Crystal; Symmetry; Case; Method; Result
Ni₃Te₈V; -; nanosheet, biaxially strained in plane by +1.5%; PBEsol; "average DOS within approximately ±0.2 eV of the Fermi level 0.686 states/eV per atom; spin polarization near the Fermi level 22.54 %; largest on-site spin moment 1.241 μ_B; E_strain 0.859 meV/atom; mean normal membrane stress (tension positive) 0.350 N/m"
AgCu₂Pt; R-3m; ε_[0001] = -1.6%, uniaxial; vdW-DF-C09; average DOS within approximately ±0.2 eV of the Fermi level 0.370 states/eV per atom